Calculated properties

Crystal, Symmetry, System, Method, Remark, Result
BGaNb2, P6_3/mmc, -, GGA-PBEsol, -, "near-Fermi-level density of states (DOS, window half-width ≈ 0.4 eV) 0.303 states/eV per atom"
Ge4S2Se3Sn, R3m, -, r2SCAN-L, doubtful: the gap is so narrow that the bands may be inverted, average electron effective mass 0.16 m_e
Li3Tl, Fm-3m, "neutral O interstitial, 32-atom cell, Li-rich", GGA-PBEsol, -, defect formation energy -3.45 eV
TiCo2Si, Fm-3m, "(110) surface, 8.0 Å film", GGA-PBEsol, -, magnetic moment 0.04 μ_B/atom
orthorhombic perovskite O3ScY, -, "Nb(Y) center, 12.5% Nb substitution", GGA-PBEsol, -, total magnetization of the cell 2 Bohr magnetons; largest atomic spin magnetic moment 1.010 Bohr magnetons
Cd2HgS2Se(010), Imm2, 4.2 Å thick film, HSE, -, mean nearest-neighbour distance 2.481 Å; slab thickness between the outermost nuclei 3.711 Å; shortest interatomic distance 2.453 Å
TeP2O6Cl2, P-3, -, rev-vdW-DF2, -, average electron effective mass 2.99 m_e
MgZn2-type TiZn2(10-10), -, 4.3 Å thick film, r²SCAN, -, "near-Fermi-level density of states (DOS, window half-width ≈ 0.2 eV) 0.554 states/eV per atom; spin polarisation in the vicinity of the Fermi level -1.10 %; largest atomic spin magnetic moment 1.169 Bohr magnetons"
In8SSe4Te3, Pm, "S(Te)^× center (site 1 of 3), 32-atom supercell, referenced to the pure elements", HSE06+D3(BJ), doubtful: it includes the strain energy of another functional's geometry, defect formation energy -0.50 eV
Ag7Au4Sb(110), C2/m, 11.2 Å thick film, r²SCAN, -, mean nearest-neighbour distance 2.826 Å; slab thickness between the outermost nuclei 9.702 Å; shortest interatomic distance 2.728 Å
CNb2, P-3m1, "Cd(Nb) center, substitution level 1/18", PET-OMAD-S (machine-learned potential), -, substitutional energy 2.76 eV
CMoTi, -, "(110) thin film, around 8 angstroms thick, outermost titanium swapped out for hafnium", GGA-PBEsol, -, E_vac − E_F 3.31 eV